Calculated properties

## Y4Ni2GaGe4 (space group C2/m)
r2SCAN results
calculated band gap: 0.0 eV

## monoclinic Rb$_2$BaOsO$_6$ (space group No. 12)
r2SCAN results
calculated band gap: 1.3 eV

## chalcopyrite AgGaS2 (space group I-42d)
an optimally tuned hybrid with spin-orbit coupling results
calculated band gap: 2.6 eV
experiment: band gap 2.76 eV (chalcopyrite)

## trigonal Mg$_2$Al$_2$S$_5$ (space group No. 164)
DD-RSH-CAM results
calculated band gap: 3.7 eV

## orthorhombic Sr$_3$Au$_4$Si$_4$ (space group No. 71)
r2SCAN results
calculated band gap: 0.0 eV

## PrLuO$_3$ perovskite
DD-RSH-CAM results
remark: 4f levels left out
calculated band gap: 7.4 eV

## Ag2CdSiTeS3 (space group Cm)
HSE06 results
calculated band gap: 1.5 eV

## orthorhombic Nd$_3$Cu$_4$Sn$_4$ (space group No. 71)
r2SCAN+rVV10 results
remark: 4f levels left out
calculated band gap: 0.0 eV